First-principles data

At the a collision-limit estimate on r2SCAN-D4//PBE0-D3(BJ) level, the gas-phase reaction ReCp(CO)2(NCMe) → ReCp(CO)(NCMe) + CO (NCMe: acetonitrile) (remark: not checked against measurements; a ground state's spin is unsure) shows a log10 of an upper bound on the high-pressure rate constant in s⁻¹ at 200 °C of -15.0, a log10 of an upper bound on the high-pressure rate constant in s⁻¹ at 300 °C of -9.2 and a log10 of an upper bound on the high-pressure rate constant in s⁻¹ at 400 °C of -5.2. At the a collision-limit estimate on r2SCAN-D4//PBE0-D3(BJ) level, the gas-phase reaction [Li(NMe2)]2 → 2 Li(NMe2) (remark: not checked against measurements) shows a log10 of an upper bound on the high-pressure rate constant in s⁻¹ at 200 °C of -6.1, a log10 of an upper bound on the high-pressure rate constant in s⁻¹ at 300 °C of -1.8 and a log10 of an upper bound on the high-pressure rate constant in s⁻¹ at 400 °C of 1.2. At the a collision-limit estimate on ωB97M-V//PBE0-D3(BJ) level, the gas-phase reaction Sc(mmp)3 → Sc(mmp)2 + mmp (mmp: 1-methoxy-2-methyl-2-propoxo) (remark: not checked against measurements) shows a log10 of an upper bound on the high-pressure rate constant in s⁻¹ at 200 °C of -39.4, a log10 of an upper bound on the high-pressure rate constant in s⁻¹ at 300 °C of -28.8 and a log10 of an upper bound on the high-pressure rate constant in s⁻¹ at 400 °C of -21.3. According to a collision-limit estimate on ωB97M-V//PBE0-D3(BJ), the gas-phase reaction CF3 → CF2 + F (remark: not checked against measurements) has a log10 of an upper bound on the high-pressure rate constant in s⁻¹ at 200 °C of -21.0, a log10 of an upper bound on the high-pressure rate constant in s⁻¹ at 300 °C of -14.3 and a log10 of an upper bound on the high-pressure rate constant in s⁻¹ at 400 °C of -9.7. According to a collision-limit estimate on CCSD(T)//PBE0-D3(BJ), the gas-phase reaction SiMe3(CF3) → SiMe3 + CF3 (remark: not checked against measurements) has a log10 of an upper bound on the high-pressure rate constant in s⁻¹ at 200 °C of -23.6, a log10 of an upper bound on the high-pressure rate constant in s⁻¹ at 300 °C of -16.1 and a log10 of an upper bound on the high-pressure rate constant in s⁻¹ at 400 °C of -10.9. According to a collision-limit estimate on PBE0-D3(BJ), the gas-phase reaction Pd(allyl)(hfac) → Pd(allyl) + hfac (hfac: hexafluoroacetylacetonato) (remark: not checked against measurements) has a log10 of an upper bound on the high-pressure rate constant in s⁻¹ at 200 °C of -23.7, a log10 of an upper bound on the high-pressure rate constant in s⁻¹ at 300 °C of -15.8 and a log10 of an upper bound on the high-pressure rate constant in s⁻¹ at 400 °C of -10.2. At the a collision-limit estimate on r2SCAN-D4//PBE0-D3(BJ) level, the gas-phase reaction Sc(acnac)3 → Sc(acnac)2 + acnac (acnac: 4-methylamino-3-penten-2-onato) (remark: not checked against measurements; the functionals disagree widely) shows a log10 of an upper bound on the high-pressure rate constant in s⁻¹ at 200 °C of -22.5, a log10 of an upper bound on the high-pressure rate constant in s⁻¹ at 300 °C of -14.8 and a log10 of an upper bound on the high-pressure rate constant in s⁻¹ at 400 °C of -9.4. According to a collision-limit estimate on ωB97M(2)//PBE0-D3(BJ), the gas-phase reaction HfI2 → HfI + I (remark: not checked against measurements; spin-orbit coupling is treated only roughly) has a log10 of an upper bound on the high-pressure rate constant in s⁻¹ at 200 °C of -25.6, a log10 of an upper bound on the high-pressure rate constant in s⁻¹ at 300 °C of -18.2 and a log10 of an upper bound on the high-pressure rate constant in s⁻¹ at 400 °C of -13.0. At the a collision-limit estimate on ωB97M-V//PBE0-D3(BJ) level, the gas-phase reaction AlCl2(acac) → AlCl2 + acac (acac: acetylacetonato) (remark: not checked against measurements) shows a log10 of an upper bound on the high-pressure rate constant in s⁻¹ at 200 °C of -44.1, a log10 of an upper bound on the high-pressure rate constant in s⁻¹ at 300 °C of -32.7 and a log10 of an upper bound on the high-pressure rate constant in s⁻¹ at 400 °C of -24.7. According to a collision-limit estimate on r2SCAN-D4//PBE0-D3(BJ), the gas-phase reaction GeMe3(OSiMe3) → GeMe3 + OSiMe3 (remark: not checked against measurements) has a log10 of an upper bound on the high-pressure rate constant in s⁻¹ at 200 °C of -29.0, a log10 of an upper bound on the high-pressure rate constant in s⁻¹ at 300 °C of -20.5 and a log10 of an upper bound on the high-pressure rate constant in s⁻¹ at 400 °C of -14.6. At the a collision-limit estimate on PBE0-D3(BJ) level, the gas-phase reaction [InMe2(SH)]2 → 2 InMe2(SH) (remark: not checked against measurements) shows a log10 of an upper bound on the high-pressure rate constant in s⁻¹ at 200 °C of 4.8, a log10 of an upper bound on the high-pressure rate constant in s⁻¹ at 300 °C of 7.5 and a log10 of an upper bound on the high-pressure rate constant in s⁻¹ at 400 °C of 9.4. At the a collision-limit estimate on r2SCAN-D4//PBE0-D3(BJ) level, the gas-phase reaction Rh(acac)(C2H4)2 → Rh(C2H4)2 + acac (acac: acetylacetonato) (remark: not checked against measurements) shows a log10 of an upper bound on the high-pressure rate constant in s⁻¹ at 200 °C of -19.9, a log10 of an upper bound on the high-pressure rate constant in s⁻¹ at 300 °C of -12.7 and a log10 of an upper bound on the high-pressure rate constant in s⁻¹ at 400 °C of -7.6. At the a collision-limit estimate on CCSD(T)//PBE0-D3(BJ) level, the gas-phase reaction [Zn(OMe)2]2 → 2 Zn(OMe)2 (remark: not checked against measurements) shows a log10 of an upper bound on the high-pressure rate constant in s⁻¹ at 200 °C of -2.4, a log10 of an upper bound on the high-pressure rate constant in s⁻¹ at 300 °C of 1.2 and a log10 of an upper bound on the high-pressure rate constant in s⁻¹ at 400 °C of 3.8. At the a collision-limit estimate on ωB97M(2)//PBE0-D3(BJ) level, the gas-phase reaction AlH2Et → AlHEt + H (remark: not checked against measurements) shows a log10 of an upper bound on the high-pressure rate constant in s⁻¹ at 200 °C of -22.7, a log10 of an upper bound on the high-pressure rate constant in s⁻¹ at 300 °C of -15.8 and a log10 of an upper bound on the high-pressure rate constant in s⁻¹ at 400 °C of -11.0. At the a collision-limit estimate on CCSD(T)//PBE0-D3(BJ) level, the gas-phase reaction Mo(CO)5(py) → Mo(CO)4(py) + CO (py: pyridine) (remark: not checked against measurements) shows a log10 of an upper bound on the high-pressure rate constant in s⁻¹ at 200 °C of 2.9, a log10 of an upper bound on the high-pressure rate constant in s⁻¹ at 300 °C of 5.7 and a log10 of an upper bound on the high-pressure rate constant in s⁻¹ at 400 °C of 7.6. According to a collision-limit estimate on r2SCAN-D4//PBE0-D3(BJ), the gas-phase reaction MoO3 → MoO2 + O (remark: not checked against measurements) has a log10 of an upper bound on the high-pressure rate constant in s⁻¹ at 200 °C of -47.5, a log10 of an upper bound on the high-pressure rate constant in s⁻¹ at 300 °C of -36.1 and a log10 of an upper bound on the high-pressure rate constant in s⁻¹ at 400 °C of -28.1. At the a collision-limit estimate on PBE0-D3(BJ) level, the gas-phase reaction [ZnH2]2 → 2 ZnH2 (remark: not checked against measurements) shows a log10 of an upper bound on the high-pressure rate constant in s⁻¹ at 200 °C of 9.6, a log10 of an upper bound on the high-pressure rate constant in s⁻¹ at 300 °C of 10.6 and a log10 of an upper bound on the high-pressure rate constant in s⁻¹ at 400 °C of 11.2. According to a collision-limit estimate on ωB97M(2)//PBE0-D3(BJ), the gas-phase reaction ZnClBr → ZnBr + Cl (remark: not checked against measurements) has a log10 of an upper bound on the high-pressure rate constant in s⁻¹ at 200 °C of -30.2, a log10 of an upper bound on the high-pressure rate constant in s⁻¹ at 300 °C of -22.0 and a log10 of an upper bound on the high-pressure rate constant in s⁻¹ at 400 °C of -16.3. According to a collision-limit estimate on ωB97M-V//PBE0-D3(BJ), the gas-phase reaction LuH3 → LuH2 + H (remark: not checked against measurements) has a log10 of an upper bound on the high-pressure rate constant in s⁻¹ at 200 °C of -17.7, a log10 of an upper bound on the high-pressure rate constant in s⁻¹ at 300 °C of -11.8 and a log10 of an upper bound on the high-pressure rate constant in s⁻¹ at 400 °C of -7.7. According to a collision-limit estimate on PBE0-D3(BJ), the gas-phase reaction [Sc(NHMe)3]2 → 2 Sc(NHMe)3 (remark: not checked against measurements) has a log10 of an upper bound on the high-pressure rate constant in s⁻¹ at 200 °C of -7.6, a log10 of an upper bound on the high-pressure rate constant in s⁻¹ at 300 °C of -2.7 and a log10 of an upper bound on the high-pressure rate constant in s⁻¹ at 400 °C of 0.6. According to a collision-limit estimate on ωB97M(2)//PBE0-D3(BJ), the gas-phase reaction Hf(tBu)Cl3 → HfCl3 + tBu (remark: not checked against measurements) has a log10 of an upper bound on the high-pressure rate constant in s⁻¹ at 200 °C of -12.0, a log10 of an upper bound on the high-pressure rate constant in s⁻¹ at 300 °C of -6.5 and a log10 of an upper bound on the high-pressure rate constant in s⁻¹ at 400 °C of -2.6. At the a collision-limit estimate on ωB97M-V//PBE0-D3(BJ) level, the gas-phase reaction Ga(GeH3)Cl2 → GaCl2 + GeH3 (remark: not checked against measurements) shows a log10 of an upper bound on the high-pressure rate constant in s⁻¹ at 200 °C of -12.2, a log10 of an upper bound on the high-pressure rate constant in s⁻¹ at 300 °C of -7.0 and a log10 of an upper bound on the high-pressure rate constant in s⁻¹ at 400 °C of -3.3. At the a collision-limit estimate on PBE0-D3(BJ) level, the gas-phase reaction WF5(NHMe) → WF5 + NHMe (remark: not checked against measurements) shows a log10 of an upper bound on the high-pressure rate constant in s⁻¹ at 200 °C of -14.2, a log10 of an upper bound on the high-pressure rate constant in s⁻¹ at 300 °C of -8.2 and a log10 of an upper bound on the high-pressure rate constant in s⁻¹ at 400 °C of -4.1. At the a collision-limit estimate on PBE0-D3(BJ) level, the gas-phase reaction AlCl3(AsH3) → AlCl3 + AsH3 (remark: not checked against measurements) shows a log10 of an upper bound on the high-pressure rate constant in s⁻¹ at 200 °C of 9.5, a log10 of an upper bound on the high-pressure rate constant in s⁻¹ at 300 °C of 10.8 and a log10 of an upper bound on the high-pressure rate constant in s⁻¹ at 400 °C of 11.8. At the a collision-limit estimate on PBE0-D3(BJ) level, the gas-phase reaction GaMe2(StBu) → GaMe2 + StBu (remark: not checked against measurements) shows a log10 of an upper bound on the high-pressure rate constant in s⁻¹ at 200 °C of -18.8, a log10 of an upper bound on the high-pressure rate constant in s⁻¹ at 300 °C of -12.1 and a log10 of an upper bound on the high-pressure rate constant in s⁻¹ at 400 °C of -7.5. According to a collision-limit estimate on ωB97M-V//PBE0-D3(BJ), the gas-phase reaction ScMe3 → ScMe2 + Me (remark: not checked against measurements) has a log10 of an upper bound on the high-pressure rate constant in s⁻¹ at 200 °C of -14.9, a log10 of an upper bound on the high-pressure rate constant in s⁻¹ at 300 °C of -9.4 and a log10 of an upper bound on the high-pressure rate constant in s⁻¹ at 400 °C of -5.5. According to a collision-limit estimate on r2SCAN-D4//PBE0-D3(BJ), the gas-phase reaction GeH3(OH) → GeH2(OH) + H (remark: not checked against measurements) has a log10 of an upper bound on the high-pressure rate constant in s⁻¹ at 200 °C of -19.9, a log10 of an upper bound on the high-pressure rate constant in s⁻¹ at 300 °C of -13.5 and a log10 of an upper bound on the high-pressure rate constant in s⁻¹ at 400 °C of -9.0. According to a collision-limit estimate on PBE0-D3(BJ), the gas-phase reaction Zn(OtBu)2 → Zn(OtBu) + OtBu (remark: not checked against measurements) has a log10 of an upper bound on the high-pressure rate constant in s⁻¹ at 200 °C of -17.9, a log10 of an upper bound on the high-pressure rate constant in s⁻¹ at 300 °C of -11.3 and a log10 of an upper bound on the high-pressure rate constant in s⁻¹ at 400 °C of -6.6. At the a collision-limit estimate on ωB97M(2)//PBE0-D3(BJ) level, the gas-phase reaction In(acac) → In + acac (acac: acetylacetonato) (remark: not checked against measurements; spin-orbit coupling is treated only roughly) shows a log10 of an upper bound on the high-pressure rate constant in s⁻¹ at 200 °C of -24.7, a log10 of an upper bound on the high-pressure rate constant in s⁻¹ at 300 °C of -17.5 and a log10 of an upper bound on the high-pressure rate constant in s⁻¹ at 400 °C of -12.3. At the a collision-limit estimate on ωB97M(2)//PBE0-D3(BJ) level, the gas-phase reaction NbF5 → NbF4 + F (remark: not checked against measurements) shows a log10 of an upper bound on the high-pressure rate constant in s⁻¹ at 200 °C of -39.0, a log10 of an upper bound on the high-pressure rate constant in s⁻¹ at 300 °C of -29.1 and a log10 of an upper bound on the high-pressure rate constant in s⁻¹ at 400 °C of -22.1. At the a collision-limit estimate on r2SCAN-D4//PBE0-D3(BJ) level, the gas-phase reaction SnMe → Sn + Me (remark: not checked against measurements; spin-orbit coupling is treated only roughly) shows a log10 of an upper bound on the high-pressure rate constant in s⁻¹ at 200 °C of -6.3, a log10 of an upper bound on the high-pressure rate constant in s⁻¹ at 300 °C of -2.6 and a log10 of an upper bound on the high-pressure rate constant in s⁻¹ at 400 °C of 0.1. According to a collision-limit estimate on r2SCAN-D4//PBE0-D3(BJ), the gas-phase reaction GeCl2(py) → GeCl2 + pyridine (py: pyridine) (remark: not checked against measurements) has a log10 of an upper bound on the high-pressure rate constant in s⁻¹ at 200 °C of 7.3, a log10 of an upper bound on the high-pressure rate constant in s⁻¹ at 300 °C of 9.2 and a log10 of an upper bound on the high-pressure rate constant in s⁻¹ at 400 °C of 10.6.